First-principles data

According to RPBE, a sheet of Fe2AsPTe6 (remark: doubtful: it includes the strain energy of another functional's geometry) has an energy of mixing from FePTe3 and FeAsTe3 as such sheets of 4.460 meV/atom.